Task: estimate the r2SCAN meta-GGA result for the (11-20) surface plane of BaZnGe (P63/mmc) (8.8 Å film).
Answer: specific surface energy 0.76 J/m2

Q: What does r2SCAN meta-GGA give for the (1 1 0) surface plane of MoRh3Al2 (P4/mmm) (8.1 Å film)?
A: The specific surface energy is 2.36 J/m2.

Task: estimate the PET-MAD-S 1.6 (machine-learned potential) result for the (0 0 1) surface plane of Sr3AgIn (Cmcm) (11.3 Å film).
Answer: specific surface energy 0.51 J/m2

Task: estimate the r2SCAN meta-GGA result for the (10-11) surface plane of Sn2Se3 (R-3c) (8.7 Å film) (remark: doubtful: it includes the strain energy of another functional's geometry).
Answer: specific surface energy 0.28 J/m2

Task: estimate the HSE06 hybrid DFT result for the (11-20) surface plane of NaLiBe2As2 (P-3m1) (3.8 Å film).
Answer: specific surface energy 0.56 J/m2

Q: What does SevenNet-l3i5 (machine-learned potential) give for the (1 0 0) surface plane of RuNi4Al5 (C2/m) (11.8 Å film)?
A: The specific surface energy is 1.82 J/m2.

Q: What does DFT-LDA give for the (0 1 0) surface plane of Sc6NiZn5 (Cmmm) (20.8 Å film) (remark: doubtful: it includes the strain energy of another functional's geometry)?
A: The specific surface energy is 1.75 J/m2.

Q: What does GGA-PBEsol give for the (0001) surface of Cu3In (P63/mmc) (4.3 Å film)?
A: The specific surface energy is 1.17 J/m2.

Q: What does HSE06 hybrid DFT give for the (10-11) surface plane of RuIr2Si2 (P-3m1) (11.4 Å film) (remark: doubtful: it includes the strain energy of another functional's geometry)?
A: The specific surface energy is 2.30 J/m2.

Q: What does PET-OMat-S (machine-learned potential) give for the (1 1 0) surface plane of CrIr5 (Amm2) (4.6 Å film)?
A: The specific surface energy is 2.80 J/m2.

Q: What does HSE06 hybrid DFT give for the (1 0 0) surface plane of BaCuCrAs2 (I-4m2) (6.1 Å film) (remark: doubtful: it includes the strain energy of another functional's geometry)?
A: The specific surface energy is 0.95 J/m2.

Q: What does r2SCAN meta-GGA give for the (001) surface of BeAs2 (P21/c) (11.0 Å film)?
A: The specific surface energy is 0.94 J/m2.

Q: What does DFT-LDA give for the (1 0 0) surface plane of YRhAu2 (I4/mmm) (8.0 Å film)?
A: The specific surface energy is 1.92 J/m2.

Task: estimate the PET-OMat-S (machine-learned potential) result for the (0 1 0) surface plane of PdAuBi4 (P21/c) (6.8 Å film).
Answer: specific surface energy 0.44 J/m2

Task: estimate the HSE06 hybrid DFT result for the (1 1 0) surface plane of Mg3ZnAl (C2/m) (8.3 Å film) (remark: doubtful: it includes the strain energy of another functional's geometry).
Answer: specific surface energy 0.73 J/m2

Q: What does GGA-PBEsol give for the (1 1 0) surface plane of NpCl4 (I41/amd) (14.5 Å film)?
A: The specific surface energy is 0.14 J/m2.